Calculated properties

Task: estimate the harmonic transition-state theory on RPBE//rev-vdW-DF2 result for the H-transfer step from adsorbed CH3CH2CH2CH2 to the Rh(100) surface, CH3CH2CH2CH2* → CH3CH2CHCH2* + H*.
Answer: log10(k1/s⁻¹), forward step, T = 200 °C 10.8, log10(k1/s⁻¹), forward step, T = 300 °C 11.2, log10(k1/s⁻¹), forward step, T = 400 °C 11.4 and log10 of the reverse rate constant in s⁻¹ at 300 °C, per site at unit coverages 8.1